{"compound": "AgK2P", "space_group": "Cmcm", "method": "r2SCAN + SOC", "remark": "The undoped crystal's own electrons and holes change the coefficient by 10 μV/K or more up to 10¹⁸ per cm³ at 900 K, and the second set's often at heavier doping and lower temperature too. Those values hang on the gap, and on giving electrons and holes the same relaxation time. r2SCAN usually makes a gap too narrow. HSE06 gives these bands a gap of 1.83 eV", "intrinsic charge-carrier density (ni, 900 K) [cm⁻³]": 2.2e+16}
{"compound": "AgF", "space_group": "P6_3/mmc", "method": "HSE06 + SOC", "intrinsic charge-carrier density (ni, 900 K) [cm⁻³]": 3.4e+16}
{"compound": "O4Se3Sm4", "space_group": "Amm2", "method": "r2SCAN + SOC", "intrinsic charge-carrier density (ni, 900 K) [cm⁻³]": 4.9e+15}
{"compound": "AuBa2N", "space_group": "R-3m", "method": "r2SCAN + SOC", "remark": "The undoped crystal's own electrons and holes change the coefficient by 10 μV/K or more up to 10¹⁸ per cm³ at 600 K and up to 10¹⁹ at 900 K, and the second set's often at heavier doping and lower temperature too. Those values, of which some even have their sign reversed, hang on the gap, and on giving electrons and holes the same relaxation time. r2SCAN usually makes a gap too narrow. HSE06 gives these bands a gap of 0.93 eV", "intrinsic charge-carrier density (ni, 600 K) [cm⁻³]": 2.5e+17, "intrinsic charge-carrier density (ni, 900 K) [cm⁻³]": 4.2e+18}